{"formula": "the reaction RhCp(CO)2* → Rh(CO)2* + (Cp)* on Rh(211) precovered with 7.9 NH per nm²", "case": "1.78 nm² cell", "xc": "harmonic transition-state theory on RPBE//rev-vdW-DF2", "remark": "an adsorbate's ring lies on the surface, and has nearly left its metal; may be too fast, as any rise to the separated fragments isn't counted", "log10 of the forward rate constant in s⁻¹ (200 °C)": 8.4, "log10 of the forward rate constant in s⁻¹ (300 °C)": 9.2, "log10 of the forward rate constant in s⁻¹ (400 °C)": 9.8}
{"formula": "the reaction HiPr-amd* → iPr-amd* + H* on Al-terminated Ni2Al3(10-11)", "case": "HiPr-amd: N,N'-diisopropylacetamidine, iPr-amd: N,N'-diisopropylacetamidinate", "xc": "harmonic transition-state theory on RPBE//rev-vdW-DF2", "log10 of the forward rate constant in s⁻¹ (200 °C)": 4.2, "log10 of the forward rate constant in s⁻¹ (300 °C)": 5.9, "log10 of the forward rate constant in s⁻¹ (400 °C)": 7.1, "log10 of the backward rate constant in s⁻¹ (300 °C, per site at unit coverages)": -5.0, "log10 of the reaction probability per collision from the gas (300 °C)": -11.3}
{"formula": "cyclo[C(CH2CH3)CH2CH2CHCH]* splitting into EtCpH* and H* on (100)-oriented Ir", "case": "EtCpH: 1-ethylcyclopentadiene", "xc": "harmonic transition-state theory on r2SCAN+rVV10//rev-vdW-DF2", "remark": "the same calculation in rev-vdW-DF2 missed its lab check on barriers", "log10 of the forward rate constant in s⁻¹ (200 °C)": 13.0, "log10 of the forward rate constant in s⁻¹ (300 °C)": 13.1, "log10 of the forward rate constant in s⁻¹ (400 °C)": 13.1, "log10 of the backward rate constant in s⁻¹ (300 °C, per site at unit coverages)": 3.8}
{"formula": "Si3H8* ⟶ SiH3SiH2* + SiH3* on Ni/Si-terminated NiSi(111) with a PF3 areal density of 2.6 per nm²", "case": "surface cell area 1.16 nm²", "xc": "harmonic transition-state theory on RPBE//rev-vdW-DF2", "remark": "an adsorbed state may be short-lived; the layer rearranges into a higher form than its reference, and a lower one may exist; a lower path, on which other bonds change too, may exist; the reactant is unbound in this method, so this means little", "log10 of the forward rate constant in s⁻¹ (200 °C)": -4.9, "log10 of the forward rate constant in s⁻¹ (300 °C)": -2.1, "log10 of the forward rate constant in s⁻¹ (400 °C)": -0.1}
{"formula": "the reaction AlCpCl2* → AlCpCl* + Cl* on Al/Ru-terminated RuAl(110)", "xc": "harmonic transition-state theory on RPBE//rev-vdW-DF2", "remark": "an adsorbate's ring lies on the surface, and has nearly left its metal", "log10 of the forward rate constant in s⁻¹ (200 °C)": 10.7, "log10 of the forward rate constant in s⁻¹ (300 °C)": 11.1, "log10 of the forward rate constant in s⁻¹ (400 °C)": 11.4, "log10 of the backward rate constant in s⁻¹ (300 °C, per site at unit coverages)": 12.7}
{"formula": "the reaction RuF5* → RuF4* + F* on Ru(0001) precovered with 9.8 O per nm²", "case": "1.02 nm² cell", "xc": "harmonic transition-state theory on r2SCAN+rVV10//rev-vdW-DF2", "remark": "the same calculation in rev-vdW-DF2 missed its lab check on clean surfaces' barriers; may be too fast, as any rise to the separated fragments isn't counted", "log10 of the forward rate constant in s⁻¹ (200 °C)": 2.6, "log10 of the forward rate constant in s⁻¹ (300 °C)": 4.3, "log10 of the forward rate constant in s⁻¹ (400 °C)": 5.5, "log10 of the reaction probability per collision from the gas (300 °C, if the layer doesn't block it)": 0.0}
{"formula": "MoOCl4* → MoCl4* + O* on Mo(110) precovered with 14.3 Al/nm²", "case": "surface cell area 1.12 nm²", "xc": "harmonic transition-state theory on RPBE//rev-vdW-DF2", "remark": "it may split as it lands; the saddle has no imaginary mode on a rigid slab; may be too fast, as any rise to the separated fragments isn't counted", "log10 of the forward rate constant in s⁻¹ (200 °C)": 7.3, "log10 of the forward rate constant in s⁻¹ (300 °C)": 8.2, "log10 of the forward rate constant in s⁻¹ (400 °C)": 8.9}
{"formula": "decomposition of adsorbed CH3OH to adsorbed CH3 and adsorbed OH on Co/Si-terminated CoSi2(110)", "xc": "harmonic transition-state theory on optB88-vdW//rev-vdW-DF2", "remark": "the same calculation in rev-vdW-DF2 missed its lab check on barriers", "log10 of the forward rate constant in s⁻¹ (200 °C)": 3.4, "log10 of the forward rate constant in s⁻¹ (300 °C)": 5.3, "log10 of the forward rate constant in s⁻¹ (400 °C)": 6.6, "log10 of the backward rate constant in s⁻¹ (300 °C, per site at unit coverages)": -7.1, "log10 of the reaction probability per collision from the gas (300 °C)": -5.1}